According to PBE, Ca3Ni (Pnma) has a density of 2.46 g/cm3, a decomposition energy ΔEd (compound minus competing phases) of -4 meV atom⁻¹, an atomization energy per atom of 2.70 eV atom⁻¹ and a density of states at the Fermi level of 0.62 per eV per atom.
At the HSE06 level, ZnBe₄Se₅ (I4̄) shows a calculated VBM–CBM gap of 3.59 eV.
According to PBEsol, TiNiAs (Pnma) has a density of 7.52 g/cm3 and a density of states at the Fermi level of 0.72 per eV per atom.
At the r²SCAN+rVV10 level, Hg₃ZnTe₄ (I4̄2m) shows a density of 7.43 g/cm3, a decomposition energy ΔEd (compound minus competing phases) of 4 meV atom⁻¹ and an atomization energy per atom of 1.99 eV atom⁻¹.
According to r²SCAN, La₅RhTe₄ (R3̄m) has a density of 6.55 g/cm3, a decomposition energy ΔEd (compound minus competing phases) of 66 meV atom⁻¹, an atomization energy per atom of 4.97 eV atom⁻¹ and a density of states at the Fermi level of 0.49 per eV per atom.
At the r²SCAN+rVV10 level, rubidium hydroxide (RbOH) (Amm2) shows a density of 3.62 g/cm3, a decomposition energy ΔEd (compound minus competing phases) of 34 meV atom⁻¹ and an atomization energy per atom of 3.43 eV atom⁻¹. Experiment gives RbOH (orthorhombic) a density of 3.2 g/cm³ (298 K).
At the r²SCAN level, LiMnRhAs (F4̄3m) shows a cell volume per atom of 13.7 Å3/atom.
According to r²SCAN+rVV10, Ca₄Mn₂As₂Se₃ (P3̄m1) has a cell volume per atom of 23.8 Å3/atom.